Q: What does r2SCAN+D3(BJ) give for In$_{3}$Ga$_{5}$Se$_{5}$S$_{3}$ [P3m1, trigonal] (P = 1 GPa)?
A: The mean atomic volume is 24.3 Å³ per atom.

Task: estimate the r2SCAN result for Cu$_{4}$ScInAl$_{2}$S$_{4}$Se$_{4}$ [C2, monoclinic] (under biaxial strain of +2% in the (100) plane, other dimensions fixed).
Answer: total energy per atom referenced to zero strain 7.963 meV/atom and mean in-plane stress σ$_{∥}$ (positive = tensile) 3.037 GPa

Q: What does BLYP+D3 give for Mg$_{2}$SnZnO$_{4}$ [P2/m, monoclinic]?
A: The hole effective mass (harmonic mean over directions) is 0.888 mₑ.

Q: What does r2SCAN give for Mo$_{4}$Co$_{3}$Ir$_{3}$ [P3m1, trigonal]?
A: The E$_{f}$ is 0.12 eV atom⁻¹.

Task: estimate the SevenNet-l3i5 (machine-learned potential) result for VTaNbN3 [P3m1] (at 12 GPa) (remark: doubtful: it relaxed to a cell whose proportions differ from the given one's by over 8%).
Answer: mean atomic volume 9.7 Å³ per atom

Task: estimate the PBEsol result for AuCuBrI [P3m1, trigonal].
Answer: calculated energy band gap 0.00 eV

Task: estimate the r2SCAN result for Cs2KWBrCl5 [I4mm].
Answer: mean atomic volume 31.8 Å³ per atom

Task: estimate the PET-OMat-S (machine-learned potential) result for TiTaAl$_{6}$ [C2/m, monoclinic].
Answer: compression modulus 118 GPa